{"compound": "Sb4S2TeSeI4", "space_group": "Pm", "system": "+1.2% shear strain between [010] and [100]", "method": "PBE+D3(BJ)", "CBM effective mass [m0]": 0.31}
{"compound": "Mn2Ir4HgGe", "space_group": "R-3m, #166", "system": "(0001) plane strained biaxially by +1.5%", "method": "PET-OMat-S (machine-learned potential)", "E(ε) − E(0) [meV/atom]": 6.929, "direction-averaged in-plane stress σ_ip (positive for tension) [GPa]": 4.884}